Calculated properties

Si(111) surface covered with adsorbed fluorine, reaction H2(g) + F* → H* + HF(g) (exchange with a surface group; the two bonds swap partners) at a surface Si atom, cell cross-section 1.15 nm² parallel to the surface; transition-state theory on HSE06-D3(BJ)//r2SCAN+rVV10 with a ωB97M-V cluster correction (remark: not checked against measurements); log10 r (r in s⁻¹ per free site), from the gas phase at 1 Torr and 400 °C -12.9; log10 r (r in s⁻¹ per free site), from the gas phase at 1 Torr and 600 °C -9.0; log10 r (r in s⁻¹ per free site), from the gas phase at 1 Torr and 800 °C -6.5; log10 r (r in s⁻¹ per free site), from the gas phase at 1 Torr and 1000 °C -4.7
α-cristobalite SiO2(101) surface with 4.9 single silanols/nm², etch step (*O)Si(OH)3 + H2O(g) → *OH + Si(OH)4(g) (H2O breaking the last Si-O back bond; once the site has reacted with 2 H2O), computational cell spanning 1.63 nm² in the surface plane; transition-state theory on HSE06-D3(BJ)//r2SCAN+rVV10 with a CCSD(T) cluster correction (remark: r2SCAN+rVV10 missed its lab check on barriers; a higher saddle may lie on the way); log₁₀ of the barrier-crossing rate (s⁻¹ per free site) from the gas phase at 25 °C and 1 Torr -17.7; log₁₀ of the barrier-crossing rate (s⁻¹ per free site) from the gas phase at 250 °C and 1 Torr -9.3; log₁₀ of the barrier-crossing rate (s⁻¹ per free site) from the gas phase at 600 °C and 1 Torr -4.8; log10(k/s⁻¹) for barrier crossing from the adsorbed state at 25 °C -17.6; log10(k/s⁻¹) for barrier crossing from the adsorbed state at 250 °C -4.5; log10(k/s⁻¹) for barrier crossing from the adsorbed state at 600 °C 2.5
otherwise H-covered Ge(001)-2×1, reaction SiHCl3(g) → SiHCl2* + Cl* (dissociative adsorption) at the two atoms of one dimer (bare Ge and bare Ge), 2.56 nm² cell; transition-state theory on r2SCAN+rVV10 (remark: this method missed its lab check on barriers); log10 r (r in s⁻¹ per free site), from the gas phase at 1 Torr and 300 °C 0.5; log10 r (r in s⁻¹ per free site), from the gas phase at 1 Torr and 400 °C 0.6; log10 r (r in s⁻¹ per free site), from the gas phase at 1 Torr and 500 °C 0.7; log10(k/s⁻¹) from the adsorbed state at 300 °C 8.6; log10(k/s⁻¹) from the adsorbed state at 400 °C 9.1; log10(k/s⁻¹) from the adsorbed state at 500 °C 9.4
(0001) surface of β-Si3N4 terminated by NH2 (6.0 nm⁻²) and NH (6.0 nm⁻²), etch step (*N)2ZrF2 + H2O(g) → (*N)ZrF2(OH) + *NH (H2O breaking the Zr-N back bond; once the site has reacted with 1 HF; Zr in place of the reacting Si atom; the site also has a dative bond to *NH; the site also has a dative bond to *NH2), computational cell spanning 1.50 nm² in the surface plane; transition-state theory on r2SCAN+rVV10 (remark: this method missed its lab check on barriers); log₁₀ of the barrier-crossing rate (s⁻¹ per free site) from the gas phase at 250 °C and 1 Torr -4.4; log₁₀ of the barrier-crossing rate (s⁻¹ per free site) from the gas phase at 600 °C and 1 Torr -1.9; log10(k/s⁻¹) for barrier crossing from the adsorbed state at 25 °C -8.9; log10(k/s⁻¹) for barrier crossing from the adsorbed state at 250 °C -0.1; log10(k/s⁻¹) for barrier crossing from the adsorbed state at 600 °C 4.5
otherwise H-covered Si(110), reaction GeH4(g) → GeH3* + H* (dissociative adsorption; GeH3 goes to the Si atom and H to the Ge atom) at two bonded surface atoms (bare Si and bare Ge), 1.25 nm² cell; transition-state theory on rev-vdW-DF2//r2SCAN+rVV10 (remark: r2SCAN+rVV10 missed its lab check on barriers; a lower path may exist; one fragment hasn't reached its own site); log10 r (r in s⁻¹ per free site), from the gas phase at 1 Torr and 400 °C 1.0; log10 r (r in s⁻¹ per free site), from the gas phase at 1 Torr and 600 °C 1.6; log10 r (r in s⁻¹ per free site), from the gas phase at 1 Torr and 800 °C 2.0; log10 r (r in s⁻¹ per free site), from the gas phase at 1 Torr and 1000 °C 2.3; log10(k/s⁻¹) from the adsorbed state at 400 °C 8.3; log10(k/s⁻¹) from the adsorbed state at 600 °C 9.3
4H-SiC(0001) with single-bilayer steps and hydrogen passivation everywhere but the reaction site, reaction SiCl3CH3(g) → SiCl2CH3* + Cl* (dissociative adsorption; SiCl2CH3 goes to the C atom and Cl to the Si atom) at an atom of a step's edge and a top atom bonded to it (bare C and bare Si), cell cross-section 2.62 nm² parallel to the surface; transition-state theory on RPBE//r2SCAN+rVV10 (remark: r2SCAN+rVV10 missed its lab check on barriers); log10 r (r in s⁻¹ per free site), from the gas phase at 1 Torr and 1100 °C -2.8; log10 r (r in s⁻¹ per free site), from the gas phase at 1 Torr and 1350 °C -2.2; log10 r (r in s⁻¹ per free site), from the gas phase at 1 Torr and 1600 °C -1.8